First-principles data

Mo(N(CH3)2)4 adsorbed on the Mo(321) surface carrying 5.4 preadsorbed Si atoms per nm², 1.67 nm² cell | rev-vdW-DF2 (remark: this method missed its lab check on clean surfaces; an adsorbed state may be short-lived; the clean surface was searched harder than the layer; it binds differently on the clean surface) | ΔE_ads relative to the clean surface (positive = weaker adsorption): 3.04 eV
H loss from SiH4* to give SiH3* and H* on the Si-terminated (112) facet of tetragonal-phase WSi2 already carrying 14.5 O adatoms per nm², 1.24 nm² cell | RPBE//rev-vdW-DF2 (remark: the layer has a lower arrangement that the search missed; the barrier may be too high, as the path starts above the reactants' lowest state; the surface itself rearranges; the layer rearranges into a higher form than its reference, and a lower one may exist; may include a further rebuilding of the surface) | transition-state level on the energy profile, with the gas-phase reactant as zero: 2.64 eV
H_i in a-In-Si-O (In:Si = 5:1), 155-atom sample no. 4, Fermi level at the conduction band minimum, against ½H2 | r2SCAN (remark: a learned potential made the glass; the activation energy is too high, to judge by measurements on In-Ga-Zn oxides) | E_f + Em (lowest formation energy, long-range migration barrier), q = +1: -0.04 eV
wurtzite beryllia (space group #186), B_Be, net spin 0 μB at charge -3 and 1 μB at charge -4, in a metastable form at charge -3 | DD-r2SCAN (remark: the same atoms are lower as another defect; an unsure charge correction; such barriers missed their lab check, and real ones can be far lower) | classical electron-capture energy barrier from the crossing of the configuration-coordinate curves, initial charge -3: 0.01 eV | Marcus barrier for electron capture in charge state -3: 0.02 eV
orthorhombic titanium monosilicide (space group #62), Cr_Si, rich limits set by the pure elements or spontaneous vacancies, ignoring other compounds | RPBE on r2SCAN geometries (remark: not checked against measurements) | defect formation energy of dissolved Cr, Ti-rich chemical potentials, bulk Cr reference: 0.83 eV | defect formation energy of dissolved Cr, Si-rich chemical potentials, bulk Cr reference: 2.31 eV
w-aluminum nitride, v_N–Zr_Al center, charge +1, spin 1/2, about Cs symmetry, nucleus: N with 4 Al at 1.90 to 1.96 Å and 1 Zr at 2.79 Å, 2.79 Å from the atom with the most spin | PBEsol on HSE06 geometries | ¹⁴N isotropic hyperfine coupling constant: 15.3 MHz | ¹⁴N anisotropic hyperfine constant b (A∥ = a + 2b): 2.06 MHz | CQ(¹⁴N): 0.69 MHz | spin density integrated over the atom's Voronoi cell: 0.049 electrons
Cl diffusion along the Σ27 (115)[1-10] symmetric tilt grain boundary in fcc Cu | r2SCAN (remark: this method missed its lab check) | energy difference between substitutional Cl and the most stable state of Cl there: 0.00 eV | energy difference between the substitutional Cl–vacancy pair on Cu sites and the most stable state of Cl there: 0.24 eV | relative energy of the Cl interstitial or interstitialcy, referenced to the most stable Cl state there: 0.58 eV
rhombohedral lanthanum aluminum oxide (space group #167), Nb_Al, in the growth that favours it most, with chemical potentials relative to the elements of 0 eV for Nb and -1.91 eV for Al | r2SCAN with HSE06 band edges (remark: a lower state may be missing; not checked against measurements) | formation energy E_f of the defect with charge -2 for a Fermi level at the top of the valence band: 13.34 eV
wurtzite gallium(III) nitride (space group #186), Mn_Ga–Ca_Ga center, net spin 3 μB at charge 0 and 4 μB at charge -1 | HSE06 (remark: such values missed their lab check) | ΔE_rel at q = 0, initial geometry q = -1: 0.62 eV | SHR in charge state 0, from the geometry of charge state -1: 10 | ħΩ (charge 0, 0/-1 configuration coordinate): 54 meV | ΔE_rel at q = -1, initial geometry q = 0: 0.71 eV | SHR in charge state -1, from the geometry of charge state 0: 12 | ħΩ (charge -1, 0/-1 configuration coordinate): 54 meV
hydroxylated α-cristobalite SiO2(101) (single silanols, 4.9 OH/nm²), band of the skeletal bend at C bonded to three C and Hf (mixed with the C-C stretch of CH3 bonded to C; the higher in wavenumber of 2 such; 2 modes per cell) at the reacting site after the step O-H* + Hf(MeCp)2Me(OMe) → O-Hf(MeCp)Me(OMe)* + MeCpH, 1.6 nm² cell | rev-vdW-DF2 (remark: not checked against measurements; the product may have lower forms) | infrared intensity I⊥ (per cell, field perpendicular to the surface plane): 0.8 km/mol
bare m-HfO2(-111) surface, recoil ejection of Hf from the surface, kick along the outward normal to the Hf atom, which has 6 Hf-O bonds to the surface and lies 0.91 Å below the highest atom, 1.31 nm² cell at 0 K, one trajectory after a recoil of 17.38 eV, the departing fragment being the kicked atoms with any ligands that hung on them, less any that have broken away | r2SCAN molecular dynamics | peak force opposing the fragment's departure: 6.51 eV/Å | height of the departing fragment above its starting position at the greatest restoring force: 1.02 Å
Ru at the Σ5 (210)[001] symmetric tilt grain boundary in bcc W, one solute atom per 0.90 nm² | r2SCAN (remark: not checked against measurements) | solute energy at the most stable free-surface site on either side of the fracture, relative to substitutional solution in bulk W (negative = segregates): -1.83 eV
MFM capacitor at V = 0 (film: Pca21 Hf0.5Zr0.5O2 (001), both electrodes: Mo (110)), 8 cation planes thick, ordered alloy, bcc Mo strained to fit the film, abrupt single-domain model, polarization counted from cubic fluorite, polarized from bottom to top, with one added H atom between cation planes 5 and 6 from the bottom, one per 79 Å², neutral cell, planes counted from the interface that the polarization points away from | r2SCAN+rVV10 (remark: not checked against measurements) | local band energy relative to EF in cation plane 7, with the defect minus without: -0.09 eV | local band energy relative to EF in cation plane 8, with the defect minus without: 0.02 eV
trigonal ditantalum nitride (space group #162), chromium diffusion via vacancies, on Ta's site, paired with a vacancy of Ta | RPBE on r2SCAN geometries (remark: not checked against measurements; activation energies built on it missed their lab check) | migration energy in the (001) plane: 2.87 eV | upper-bound activation energy for migration in three dimensions: 3.59 eV | energy of the highest solute–vacancy exchange transition state above the lowest-energy solute–vacancy pair: 2.67 eV
CH3CHI adsorbed on Ir(111) precovered with 7.8 CO per nm², 1.03 nm² cell | rev-vdW-DF2 (remark: this method missed its lab check on clean surfaces; the layer rearranges into a higher form than its reference, and a lower one may exist; an adsorbed state may be short-lived) | formation energy w.r.t. CH4(g) + HI(g) + H2(g): 1.17 eV
zinc-blende ZnS, bromine hopping between interstitial positions, path: the lowest for long-range travel, charge +1 | r2SCAN (remark: not checked against measurements) | ΔP_min, lowest principal value of the transition-state elastic dipole tensor less the orientational average of the ground-state one (P > 0 for expansion): -2.9 eV | middle principal value of the elastic dipole difference between the transition state and the orientational average of the ground state, positive for expansion: -1.8 eV | max. principal value of the migration dipole tensor, transition state minus orientational average of the ground state (> 0 for expansion): 2.4 eV
tetragonal strontium titanium oxide (space group #140), Au_Ti, charge 0, spin 1/2, about C1 symmetry, nucleus: Sr with 12 O at 2.62 to 2.97 Å, 3.38 Å from the atom with the most spin | HSE06 (remark: this charge is never the stable one; some of the distortion may be the host's own) | nuclear quadrupole coupling constant of ⁸⁷Sr: 9.44 MHz | asymmetry parameter of the electric-field-gradient (EFG) tensor: 0.42 | spin density integrated over the atom's Voronoi cell: -0.001 electrons | d-orbital spin population in the atom's PAW sphere: -0.001 electrons
HCOOH(ads) → HCO(ads) + OH(ads) on Ru(0001) at a p-cymene precoverage of 0.6 nm⁻², 1.59 nm² cell, cymene: p-cymene | RPBE//rev-vdW-DF2 | forward barrier Ea,fwd, referenced to the adsorbed reactant: 0.59 eV
gas-phase protolysis Ti(N(CH3)2)2Cl2 + CH3OH → Ti(N(CH3)2)(CH3O)Cl2 + HN(CH3)2 | transition-state theory with Eckart tunneling on PW6B95-D3(BJ)//ωB97X-D3(BJ) (remark: the same calculation in ωB97M-V missed its lab check on rates; overstated, as the saddle lies below the reactants) | log₁₀[k∞(100 °C)/(cm³ molec⁻¹ s⁻¹)]: -15.8 | log₁₀[k∞(200 °C)/(cm³ molec⁻¹ s⁻¹)]: -15.7 | log₁₀[k∞(300 °C)/(cm³ molec⁻¹ s⁻¹)]: -15.6 | log₁₀[k∞(400 °C)/(cm³ molec⁻¹ s⁻¹)]: -15.4
anatase TiO2 (space group I41/amd), Cr on Ti's site, net spin 2 μB at charge 0 and 3 μB at charge -1 | r2SCAN (remark: the carrier changes its orbital on the way; the host also self-traps holes; from an extrapolated curve; such barriers missed their lab check, and real ones can be far lower) | classical hole capture barrier at charge -1 from the configuration coordinate diagram: 0.09 eV
hydroxyl-terminated hexagonal La2O3(0001) with a surface OH density of 10.0 nm⁻², Ti atom (in C4H13N2OTi; bonded to O and 2 N, and to 2 O of the surface) of the adsorbed product of the step O-Ti(NMe2)3* + H2O → O-Ti(NMe2)2(OH)* + HNMe2 (earlier: Ti(NMe2)4 binds at O-H and loses NMe2 as HNMe2), coverage 0.83 per nm² | HSE06 ΔSCF on r2SCAN+rVV10 geometries (remark: its lab check passed, but had no case like this; one of several forms of this termination; the surface is metastable, as it has a lower form; its calibration, in a metal, may not carry over; the product may have lower forms; a little less sure, as it converged slowly; less sure for a transition metal in a compound) | EB(Ti 2p3/2) (adsorbate-free surface E_vac = 0, calibrated to one experimental line): 459.95 eV
bare α-Al2O3 (0001) substrate, surface Al atom (bonded to 3 O, and to F of the adsorbate; 0.3 Å above the adsorbate-free surface's top heavy atom; one of 3 alike) beside intact adsorbed TiF4, coverage 0.73 per nm² | HSE06 ΔSCF on r2SCAN+rVV10 geometries (remark: its lab check passed, but had no case like this; partly dissociated, with a bond stretched by over 18%; its calibration, in a metal, may not carry over) | EB(Al 2p3/2) (adsorbate-free surface E_vac = 0, calibrated to one experimental line): 79.11 eV
reaction Ti(N(CH3)2)4* → Ti(N(CH3)2)3* + N(CH3)2* on Si-terminated C54-TiSi2(111) precovered with 3.9 N(CH3)2 per nm², 1.82 nm² cell | harmonic transition-state theory on RPBE//rev-vdW-DF2 (remark: the search may have missed a lower arrangement of the layer; may be too fast, as any rise to the separated fragments isn't counted; the reactant is unbound in this method, so this means little) | base-10 logarithm of the forward reaction rate constant in s⁻¹ at 200 °C: -24.9 | base-10 logarithm of the forward reaction rate constant in s⁻¹ at 300 °C: -18.7 | base-10 logarithm of the forward reaction rate constant in s⁻¹ at 400 °C: -14.4
bixbyite indium sesquioxide, Si_In–F_O center, charge +2, C1 symmetry, atom: the defect's F, with 3 In and 3 O as neighbours | r2SCAN | Einstein wavenumber ν̃_E in the stiffest direction with the remaining atoms held fixed: 436 1/cm | single-atom vibrational frequency along the axis of intermediate stiffness with all other atoms frozen: 279 1/cm | Einstein wavenumber along the softest principal axis (all other atoms fixed): 241 1/cm